Computed values

ordered Ga$_{0.25}$Al$_{0.25}$In$_{0.5}$As (P2/m, monoclinic)
functional: LDA
remark: doubtful: it includes the strain energy of another functional's geometry
energy of mixing from GaAl3As4 and GaIn3As4 in the P2/m structure: 29.43 meV/atom